When Co3O4 (Pmma) is calculated with DFT (r2SCAN), the formation energy is -1.28 eV atom⁻¹. When Co3O4 (spinel, Fd-3m) is measured, the formation enthalpy is -216.3 kcal/mol, or -1.34 eV/atom (298 K).